Formula, Symmetry, Method, Formation energy [eV/atom]
praseodymium osmium silicide (PrOs2Si2), No. 139, r²SCAN, -0.75
sodium zinc tin germanide (Na2ZnSn4Ge), No. 122, r²SCAN, -0.16
ordered NaCuSe0.5S0.5, No. 59, r²SCAN+rVV10, -0.75
Pd3In2S2, R-3m, r²SCAN, -0.54